Calculated properties

crystal  method  remark  electron barrier [eV]  hole barrier [eV]
Fm-3m ScSe(100) on R-3m CsICl2(11-20)  r2SCAN+rVV10 with HSE06 band edges  this method failed a lab check: a barrier's change between two metals on one substrate  0.819  2.39